First-principles data

Q: What does DFT (PBEsol) give for trigonal SnZnO₂ (P3m1) (remark: doubtful)?
A: The c-axis length is 6.439 Å.

Task: estimate the rev-vdW-DF2 result for MgCdO2 (P4mm) (on the lattice of MgGeO2).
Answer: average nearest-neighbor distance 1.999 Å and mean Cd-site bond distance (CN = 4) 2.207 Å

Q: What does DFT (PBE) give for tetragonal Ge₅STe₄ (I4/mmm) (remark: doubtful: the gap is so narrow that the bands may be crossed or inverted)?
A: The calculated minimum direct band gap is 0.084 eV.

Q: What does DFT (PBE) give for trigonal WCoSi (P3₁12)?
A: The density of states within about 0.2 eV of the Fermi energy is 0.758 states/eV per atom.